Simulation summary

At the spin-polarized r2SCAN+rVV10 on geometries relaxed without spin level, (001)-oriented o-HfO2 (Pca2_1) between two shorted LaNiO3(001) electrodes terminated by NiO2 planes (8 metal-cation planes, cubic perovskite LaNiO3 coherently strained to the film, abrupt and single-domain, polarization relative to the cubic fluorite phase) (remark: the same calculation in HSE06 missed its lab check; the electrode is strained by up to 6.6%; an electrode reconstructed; sensitive to spin; a band edge is near the Fermi level in r2SCAN+rVV10, so carriers may spill into the film) shows a p-type Schottky barrier with polarisation pointing away from the interface of 0.10 eV and a hole Schottky barrier height with polarization pointing toward the interface of 0.21 eV.
At the PBEsol with a finer k-mesh on r2SCAN+rVV10 geometries level, a shorted capacitor of polar (Pca21) HfO2 (001) between Co-ended CoSi2(001) electrodes (8 cation planes thick, fluorite-type CoSi2 strained to fit the film, abrupt single-domain model, polarization counted from cubic fluorite) (remark: the same calculation in HSE06 missed its lab check; the electrode is strained by up to 5.6%) shows a hole Schottky barrier height with polarization pointing toward the interface of 1.39 eV.
According to r2SCAN+rVV10, a ferroelectric Pca2_1 HfO2(001) film sandwiched between B-terminated ZrB2(0001) electrodes under short-circuit conditions (8-cation-layer monodomain film, abrupt interfaces, AlB2-type ZrB2 electrodes strained to match, cubic fluorite as the polarization reference) (remark: the same calculation in HSE06 missed its lab check) has a hole Schottky barrier height with polarization pointing toward the interface of 1.61 eV.